{"formula": "Sc₄YN₅", "sg": "C2/m", "xc": "PBEsol", "volume [Å3/atom]": 11.8}
{"formula": "Mo₂NbTi", "sg": "Imm2", "case": "-0.75% biaxial strain in the (001) plane", "xc": "PBE", "volume [Å3/atom]": 16.3}